gaseous NbMe5⁺ (doublet, cation of: pentamethylniobium) was studied in ωB97X-D3(BJ), where its E_ZPE equals 4.691 eV. gaseous W(CO)4 (name: tetracarbonyltungsten) was studied in ωB97X-D3(BJ), where its E_ZPE equals 0.911 eV. Within ωB97X-D3(BJ), gaseous GeH2Br⁻ (singlet, anion of: bromogermyl radical) is found to have an E_ZPE of 0.376 eV. gaseous ZrCl(OH)⁺ (doublet, cation of: chloro(hydroxo)zirconium) was studied in ωB97X-D3(BJ), where its E_ZPE equals 0.384 eV. Within ωB97X-D3(BJ), gaseous GeMe3(SiCl3) (name: trimethyl(trichlorosilyl)germane) is found to have an E_ZPE of 3.186 eV. gaseous HfCp(NH2)3⁻ (doublet, anion of: triamido(cyclopentadienyl)hafnium) was studied in ωB97X-D3(BJ) (remark: the ion is at best metastable), where its E_ZPE equals 4.284 eV. Within ωB97X-D3(BJ), gaseous IrBr4⁺ (singlet, cation of: iridium tetrabromide) is found to have an E_ZPE of 0.094 eV, a min. harmonic vib. freq. of 47 1/cm and a highest normal-mode frequency (harmonic) of 319 1/cm. Within ωB97X-D3(BJ), gaseous Mo(NtBu)(OH)2 (name: (tert-butylimido)dihydroxomolybdenum) (remark: a ground state's spin is unsure) is found to have an E_ZPE of 4.163 eV. Within ωB97X-D3(BJ), gaseous NbEtF4⁺ (doublet, cation of: ethyltetrafluoroniobium) is found to have an E_ZPE of 1.976 eV. gaseous Zn(OH)(hfac)⁻ (doublet, anion of: (hexafluoroacetylacetonato)(hydroxo)zinc) was studied in ωB97X-D3(BJ), where its E_ZPE equals 2.116 eV. gaseous PO⁻ (triplet, anion of: phosphorus monoxide) was studied in ωB97X-D3(BJ), where its E_ZPE equals 0.067 eV and its harmonic vibrational frequency equals 1083 1/cm. gaseous GeCl3(NCO)⁺ (doublet, cation of: trichloro(isocyanato)germane) was studied in ωB97X-D3(BJ), where its E_ZPE equals 0.444 eV, its min. harmonic vib. freq. equals 36 1/cm and its highest normal-mode frequency (harmonic) equals 2050 1/cm. gaseous ZrF(OH)2⁺ (singlet, cation of: fluorodihydroxozirconium) was studied in ωB97X-D3(BJ), where its E_ZPE equals 0.767 eV, its min. harmonic vib. freq. equals 120 1/cm and its highest normal-mode frequency (harmonic) equals 3897 1/cm. gaseous Fe(CO)4(NH3)⁺ (doublet, cation of: amminetetracarbonyliron) was studied in ωB97X-D3(BJ), where its E_ZPE equals 1.978 eV. gaseous InH2Cl (name: chlorodihydridoindium) was studied in ωB97X-D3(BJ), where its E_ZPE equals 0.357 eV. Within ωB97X-D3(BJ), gaseous BH2(SiMe3)⁻ (doublet, anion of: (trimethylsilyl)borane) is found to have an E_ZPE of 3.487 eV.